{"formula": "CuInGa4Se8", "sg": "#111", "xc": "r2SCAN+rVV10 and r2SCAN", "remark": "signs depend on the cell's orientation", "piezoelectric stress constant (e14) [C m⁻²]": -0.12, "piezoelectric stress constant (e36) [C m⁻²]": -0.08}